DFT results

| Formula | Case | Method | Remark | Mean cation Bader charge q_Bader in cation plane 1 [e] | Mean cation Bader charge q_Bader in cation plane 2 [e] | Mean cation Bader charge q_Bader in cation plane 3 [e] | Mean cation Bader charge q_Bader in cation plane 4 [e] | Mean cation Bader charge q_Bader in cation plane 5 [e] | Mean cation Bader charge q_Bader in cation plane 6 [e] |
|---|---|---|---|---|---|---|---|---|---|
| Pt(111)/wz-Al₀.₆₇Sc₀.₃₃N(0001)/Pt(111) heterostructure under short-circuit conditions | 8 cation planes thick, ordered alloy with zigzag chains of the rarer cation, fcc Pt strained to fit the film, abrupt single-domain model, with W in place of the metal of the electrode's first plane at its top interface, polarized away from the top interface, planes counted from the interface that the polarization points away from | r2SCAN+rVV10 | not checked against measurements | 2.17 | 2.23 | 2.23 | 2.22 | 2.22 | 2.23 |
| a shorted capacitor of polar (Pca21) HfO2 (111) between Ru(0001) electrodes | 6 cation planes thick, hcp Ru strained to fit the film, abrupt single-domain model, polarization counted from cubic fluorite, with 1 O added for each outermost cation at its top interface, polarized toward the top interface, planes counted from the interface that the polarization points away from | r2SCAN+rVV10 | not checked against measurements | 2.57 | 2.66 | 2.66 | 2.66 | 2.65 | 2.65 |
| short-circuited Co(0001)/Pca2_1-HfO₂(111)/Co(0001) heterostructure | 6 cation planes thick, hcp Co strained to fit the film, abrupt single-domain model, polarization counted from cubic fluorite, planes counted from the interface that the polarization points away from | r2SCAN+rVV10 | not checked against measurements; an electrode reconstructed | 2.57 | 2.66 | 2.66 | 2.66 | 2.66 | 2.52 |
| MFM capacitor of tetragonal (P4mm) KNbO₃ (001) with its TiN(001) top and bottom electrodes shorted | 16 cation planes thick, ending in NbO2 below and KO above, rock-salt TiN strained to fit the film, started as one domain, polarized toward the top interface, polarity named as it started, planes counted from the interface that the polarization points away from | r2SCAN+rVV10 | not checked against measurements; the electrode is strained by up to 6.0%; the film split into two opposed domains, so its polarization and field are only means | 2.64 | 0.83 | 2.82 | 0.83 | 2.82 | 0.83 |